First-principles data

| formula | functional | remark | shortest adsorbate-to-substrate Si–Ti bond distance [Å] | shortest Si-Si bond length at the adsorbate/surface interface [Å] | shortest adsorbate-to-substrate Br–Ti bond distance [Å] | shortest adsorbate-to-substrate I–Ti bond distance [Å] | d_max(Br-Si) within the adsorbate [Å] | Si–I bond distance in the adsorbate [Å] |
|---|---|---|---|---|---|---|---|---|
| SiBr₂I on (131)-oriented C54 TiSi₂ with a mixed Si/Ti terminating layer (crystal axes chosen so that a < b < c) | rev-vdW-DF2 | some starts fell apart, so it may be short-lived | 2.53 | 2.90 | 2.51 | 2.82 | 2.65 | 2.77 |